Calculated properties

| Formula | Symmetry | System | Method | Remark | M_tot per cell [Bohr magnetons] | Maximum atom-resolved spin moment [Bohr magnetons] |
|---|---|---|---|---|---|---|
| rhombohedral lanthanum scandium bismuth oxide LaScBi₂O₆ | R3, no. 146 | Si on the Bi site (site 2 of 2), 1 out of 6 | DFT (PBEsol) | doubtful | 0.125 | 0.004 |
| VTaO4 | I41md | neutral Ta vacancy, 36-atom cell | r2SCAN+D3(BJ)-ATM | - | 7 | 1.595 |
| trigonal Al₄In₂P₅As | P3m1, no. 156 | Sn on the In site (site 1 of 2), 25% Sn-doped | DFT (PBEsol) | doubtful | 0.222 | 0.028 |
| orthorhombic strontium lead fluoride SrPb₂F₆ | Immm, no. 71 | neutral missing F atom (10-fold site), 36-site supercell | PBEsol+D3(BJ) | - | 1 | 0.259 |